DFT results

Within RPBE on r2SCAN geometries, Rh on Ta's site at the coherent twin boundary on (112) in Ta (Im-3m) (after sliding sideways from the ideal structure) (remark: not checked against measurements) is found to have a segregation energy (on the site nearest the fault plane, negative if bound) of 0.131 eV and a segregation energy (on the lowest site near the fault, negative if bound) of 0.114 eV. An O atom (in C2H7O3Si; bonded to C and Si; one of 2 alike) of the adsorbed product of the step O-Si(nPr)(OMe)2* + H2O → O-Si(OH)(OMe)2* + C3H8 (earlier: Si(nPr)(OMe)3 binds at O-H and loses OMe as MeOH) on low-cristobalite SiO2 (101) facet terminated by single silanols at 4.9/nm² (coverage 0.61 per nm²) was studied in r2SCAN+rVV10 (remark: the product may have lower forms), where its bond length O-C equals 1.43 Å, its bond length O-Si equals 1.61 Å and its height above the adsorbate-free surface's top heavy atom equals 2.2 Å. Within PBEsol + a wind-force scattering model, the jump of one host Y atom into a neighboring Y vacancy in yttrium monosilicide (No. 63) (3.84 Å jump with fractional vector 0, 0, -1) (remark: the same calculation in r2SCAN missed its lab check; its sign is often wrong in transition metals) is found to have an electron-wind coefficient K, the wind's effective charge times the resistivity (negative if pushed along the electron flow) (current along the jump) of -247 μΩ cm. Mo(CO)6 adsorbate on Si(111) with a complete Si–H termination layer (coverage 0.87 per nm², intact) was studied in RPA@PBEsol//r2SCAN+rVV10 (remark: not checked against measurements), where its adsorption energy (negative if bound) equals -0.25 eV. Within transition-state theory with Eckart tunneling on ωB97M-V//ωB97X-D3(BJ), the gas-phase reaction Si(CH3)3(NHSi(CH3)3) + Si(OH)(CH3)(OSiH3)2 → Si(CH3)(OSiH3)2(OSi(CH3)3) + Si(CH3)3(NH2) (second reactant: a molecular model of a silanol beside a methyl; surface modeled: a low-k organosilicate) (remark: not checked against measurements) is found to have a log10 of the rate constant in cm³ molecule⁻¹ s⁻¹ (100 °C, high-pressure limit) of -27.0, a log10 of the rate constant in cm³ molecule⁻¹ s⁻¹ (200 °C, high-pressure limit) of -25.2, a log10 of the rate constant in cm³ molecule⁻¹ s⁻¹ (300 °C, high-pressure limit) of -24.0 and a log10 of the rate constant in cm³ molecule⁻¹ s⁻¹ (400 °C, high-pressure limit) of -23.2. Within DFT (r2SCAN), an O atom (bonded to 3 Ga; 3.71 Å from the defect) at an O vacancy holding two H (charge +2; as one H on metal and a hydroxyl; the missing O was bonded to 4 Ga; nearest metals Ga at 1.8 Å, Ga at 2.1 Å, Ga at 2.2 Å, Ga at 2.4 Å and Ga at 3.3 Å) in a-Ga2O3 (remark: such values missed their lab check; a learned potential made the glass) is found to have a quadrupole coupling C_Q of ¹⁷O of 6.09 MHz and a field-gradient asymmetry η of 0.35. Within PBE0-D3(BJ)//ωB97X-D3(BJ), the gas-phase dissociative ionization e⁻ + AlMe2(AsH3) → AlMe(AsH3)⁺ + CH3 + 2 e⁻ (remark: not checked against measurements) is found to have a thermochemical threshold energy at 0 K of 8.80 eV. Within DFT (PBEsol), Gd-doped polar orthorhombic ZrO2 (Pca2₁) with Gd on 6.25% of cation sites and charge-compensating vacancies on 1.56% of O sites ((111) film at -2% biaxial strain, one quasi-random Zr30Gd2O63 cell, single domain, axis 1 the long one and 3 along the polarization as counted from fluorite) (remark: not checked against measurements; the polar phase is strongly distorted) is found to have a piezoelectric constant e33 of 0.17 C/m², a piezoelectric constant e31 of 1.01 C/m², a piezoelectric constant e32 of -0.58 C/m², a piezoelectric constant e15 of 0.29 C/m² and a piezoelectric constant e24 of 1.18 C/m². Within DFT (r2SCAN), a substitutional Sb atom (Sb_Ru) in elemental ruthenium (No. 194) is found to have a relaxation volume (216-site supercell) of 6.3 Å³, a distance from the defect atom to the nearest Ru atom of 2.71 Å and a Bader charge of the Sb defect atom of 0.42 e. Within ωB97M-V/SMD//B3LYP-D4, the first transition state in the aqueous cleavage of the Ge-O bond of Ge(OH)3-OSiH3 (a cluster model of SiGe's oxide) by OH⁻ (3 further explicit waters, etchant at 1 mol/L, associative path; at this point: Ge-O forms and H transfer) is found to have a Ge-O Wiberg bond order (bond to the leaving group) of 0.64, an intrinsic atomic orbital charge on the central Ge of 1.72 e, an intrinsic atomic orbital charge on the leaving O of -1.01 e and a Ge-O Wiberg bond order (forming bond) of 0.22. As in place of one Pt atom 2.3 Å below the Pt(111) surface was studied in rev-vdW-DF2 (remark: this method missed its lab check on pure metals), where its substitution energy (As taken from gaseous AsH3 minus 3/2 H2, Pt returned to solid Pt) equals -1.29 eV and its segregation energy (from the like site 4.6 Å deep, negative if this site is favored) equals -0.39 eV. Within PW6B95-D3(BJ)//ωB97X-D3(BJ), an intermediate local minimum on the PES of the gas-phase insertion RhCl(CO)2 + SiF2 → Rh(SiClF2)(CO)2 (singlet, with both the old and the new bonds) (remark: not checked against measurements) is found to have an enthalpy at 298 K relative to the separated reactants of -211.8 kJ/mol. Within ωB97M(2)//PBE0-D3(BJ), the gas-phase reaction Ir(thd)(CO)2 + NH3 → Ir(NH2)(CO)2 + Hthd (thd: 2,2,6,6-tetramethyl-3,5-heptanedionato) (remark: not checked against measurements) is found to have a reaction enthalpy at 298 K of 146.6 kJ/mol. Within PBEsol on HSE06 geometries, a vacancy of O in hexagonal La2O3 (P-3m1) (charge +1, spin 1/2, on the O site with 6 La at a mean 2.73 Å, about D3d symmetry) is found to have a net spin on all the La atoms of 0.75 electrons and a net spin on all the O atoms of 0.25 electrons. The band of the bend of OH bonded to Hf (mixed with the bend of OH bonded to two Hf; the lower in wavenumber of 2 such; one mode per cell) on amorphous HfO2 with 6.7 OH per nm² (1.2 nm² cell) was studied in rev-vdW-DF2 (remark: not checked against measurements; one small patch, and a learned potential made the glass), where its infrared intensity (per cell, field normal to the surface) equals 6.7 km/mol. Within r2SCAN+rVV10, the reaction N-H* + MoCl5 → N-MoCl4* + HCl at a full inhibitor layer of benzoic acid (bound by PhCOOH + NH2* → C7H5O2* + NH3; 4.3 per nm²) on amorphous Si3N4 surface with 4.3 NH2 nm⁻² and 4.3 NH nm⁻² (1.16 nm² cell) (remark: an unconfirmed saddle; one patch of a glass that a learned potential made; the slab has a lower form) is found to have a Bader charge of the reacting H atom at the transition state of 0.47 e, a Bader charge of the reacting Mo atom at the transition state of 2.10 e and a Bader charge of the reacting Cl atom at the transition state of -0.62 e. the aqueous cleavage of the As-O bond of As(OH)2-OAs(OH)2 (a cluster model of the native oxide of a III-V compound of As) by H2O2 (keeping its O-O bond) (3 further explicit waters, etchant at 1 mol/L, direct path with no adduct) was studied in PBE0-D3(BJ)/SMD//B3LYP-D4 (remark: this method missed its lab check; the change with temperature is unreliable; a lower path may exist), where its log10 of the Eyring rate per bond in s⁻¹ (80 °C, 1 mol/L of etchant) equals -0.4. a neutral Mg atom interacting with a neutral Ti atom in vacuum (lowest electronic state found, spin-unrestricted) was studied in scalar-relativistic r2SCAN, where its net number of unpaired spins (0.15 Å apart) equals 2, its net number of unpaired spins (0.2 Å apart) equals 2, its net number of unpaired spins (0.25 Å apart) equals 2, its net number of unpaired spins (0.3 Å apart) equals 2, its net number of unpaired spins (0.35 Å apart) equals 2 and its net number of unpaired spins (0.4 Å apart) equals 0.00. Within hybrid DFT (HSE06), substitutional N at the O site in amorphous InGaZnO4 (at an O site originally bonded to Ga at 1.89 Å, Ga at 1.89 Å, In at 2.20 Å) (remark: a learned potential made the glass; not checked against measurements, and a related check on crystals missed; a single hole may be bound too weakly; one site in one model) is found to have an effective correlation energy U of 0.10 eV. the ionizing collision of an electron with a free SiOCl(OH) molecule producing SiO(OH) + Cl⁺ + 2e was studied in CCSD(T)//ωB97X-D3(BJ) (remark: not checked against measurements), where its thermochemical threshold energy at 0 K equals 17.39 eV. a Si dangling bond (backed by two Si and one Ge) with added H near the interface of HfO2/SiO2 on Si0.5Ge0.5(001) strained to Si (0.6 Å into the Si0.5Ge0.5 from interface 1, the upper (001) face of Si0.5Ge0.5 against SiO2) was studied in hybrid DFT (HSE06) (remark: one site in one model; shallow levels aren't counted; a lower structure may be missing), where its stable charge across the gap of Si0.5Ge0.5 equals 0.00 e. Within PBE0-D3(BJ)//ωB97X-D3(BJ), the gas-phase dissociative ionization e⁻ + InMeI → InMe + I⁺ + 2 e⁻ (remark: not checked against measurements) is found to have a thermochemical threshold energy at 0 K of 12.15 eV. the reaction of adsorbed MoCl4 with adsorbed H to give adsorbed MoCl3 and adsorbed HCl on Mo(110) pre-covered with 10.7 H atoms per nm² (1.12 nm² cell) was studied in harmonic transition-state theory on optB88-vdW//rev-vdW-DF2 (remark: the same calculation in rev-vdW-DF2 missed its lab check on clean surfaces' barriers; it may split as it lands; the barrier may be too high, as the path starts above the reactants' lowest state; only an estimate, as no saddle converged; may be too fast, as any rise to the separated fragments isn't counted), where its log10 of the forward rate constant in s⁻¹ (200 °C, per site at unit coverages) equals -13.8, its log10 of the forward rate constant in s⁻¹ (300 °C, per site at unit coverages) equals -8.9 and its log10 of the forward rate constant in s⁻¹ (400 °C, per site at unit coverages) equals -5.5. gas-phase PH(NH2) fragmenting into P(NH2) and atomic hydrogen was studied in r2SCAN-D4//ωB97X-D3(BJ) (remark: not checked against measurements; a structure keeps a stray imaginary mode; a ground state's spin is unsure), where its bond dissociation energy at 0 K equals 3.17 eV.